Simulation summary

## orthorhombic LiCoN(100) surface (Pnma)
r2SCAN results
adsorption energy of H by r2SCAN: 0.23 eV

## rhombohedral Sc4TiN5 (R-3m)
r²SCAN+rVV10 results
shear modulus: 182 GPa
Young's modulus: 433 GPa

## MnPdSb6 (C2/m)
r2SCAN results
largest atomic moment: 3.55 μB
magnetisation: 0.00 T
size of the spin polarisation at Fermi level: 0.00 %
lead of parallel spins over the best other order: -101 meV per magnetic atom

## Ta3Fe3AlSi5 (Immm), (114) surface
r2SCAN results
surface energy: 2.4 J/m2

## rhombohedral CuGeAsSe (R3m), point defect V_Cu^{0}
r2SCAN results
change of the net moment by a vacancy: 0.00 μB

## hexagonal ZnMoN2 (P63mc)
r2SCAN results
bulk modulus: 256 GPa

## Li3Zn2SbO6 (C2/m)
r2SCAN results
formation energy: -1.9 eV/atom

## cubic perovskite potassium magnesium fluoride
HSE06 results
computed band gap: 9.7 eV

## monoclinic Zr2NiAs(100) surface (P21/m), spin polarisation off
r2SCAN results
surface energy: 1.8 J/m2

## tetragonal Cu2BeSnTe4 (I-4)
r2SCAN results
formation energy: -0.2 eV/atom

## CdAlAsTe (R3m)
r²SCAN+rVV10 results
bulk modulus: 56 GPa

## rhombohedral Rh3Se8 (R-3)
r2SCAN results
bulk modulus: 87 GPa

## MgZn7O8 (P3m1)
r²SCAN, averaged at 300 K, over all directions results
mean hole mass: 2.05 mₑ

## rhombohedral Ba3In4O9(02-27) surface (R32)
r2SCAN results
surface energy: 0.9 J/m2

## brookite TiO2 (Pbca), Mn on Ti's site
r²SCAN, against HSE06's band edges results
defect's donor level, below the conduction-band bottom: 3.24 eV
defect's acceptor level, above the valence-band top: 2.60 eV
defect's deepest level, from the nearer band edge: 1.27 eV

## tetragonal ZrNiBC(111) surface (P4/nmm)
r2SCAN results
adsorption energy of H by r2SCAN: -0.74 eV
adsorption energy of Cl by r2SCAN: -1.89 eV
adsorption energy of H less that of Cl by r2SCAN: 1.14 eV

## NiAu2GeO4 (P2/m)
r²SCAN+U results
bulk modulus: 174 GPa

## zinc-blende GaAs (F-43m)
HSE06+D3 results
computed least direct gap: 1.61 eV
density: 5.44 g/cm³
energy above competing phases: -423 meV/atom
experiment: band gap 1.4 eV (cubic, 298 K), density 5.317 g/cm³ (zinc-blende, X-ray density from lattice constant)

## monoclinic AgMg2InS4 (Cm)
HSE06 with spin-orbit coupling where it matters, at 300 K results
density-of-states mass of the holes in HSE06: 2.78 mₑ

## monoclinic InAsS(100) surface (P21/m)
r2SCAN results
remark: on (100), next to As and In
barrier to splitting gaseous H2 in r2SCAN: 1.585 eV
energy of H2's fragments side by side in r2SCAN: 1.27 eV
transition-state energy for splitting H2 in r2SCAN: 1.58 eV

## zinc-blende ZnS(110) surface
r2SCAN results
adsorption energy of whole H2 in r2SCAN: -0.06 eV

## monoclinic Pd7Au5(310) surface (C2/m)
r2SCAN results
surface energy: 1.3 J/m2

## trigonal scandium tellurate (P321)
HSE06 results
computed least direct gap: 5.16 eV
computed band gap with spin-orbit coupling: 5.05 eV
density: 4.90 g/cm³
energy above competing phases: -89 meV/atom

## CsHgSbSe3 (Cmc21), (001) surface
r2SCAN results
surface energy: 0.1 J/m2